Calculated properties

MoLi₃O₄ (space group P-1) / r2SCAN, harmonic / lowest optical phonon at Γ (negative if imaginary) by r2SCAN 157 cm⁻¹ / highest phonon at Γ without the LO shift by r2SCAN 802 cm⁻¹ / lowest phonon among the waves that double the cell (negative if imaginary) by r2SCAN 74 cm⁻¹ / most imaginary phonon (negative, or 0 if there is none) by r2SCAN 0 cm⁻¹ / top of the phonon spectrum by r2SCAN 849 cm⁻¹ / mean phonon frequency by r2SCAN 391 cm⁻¹